DFT results

## NaCuO2 (sodium cuprate(III)) (No. 59)
r²SCAN+U results
ρ: 4.36 g/cm³
energy relative to competing phases: 5 meV atom⁻¹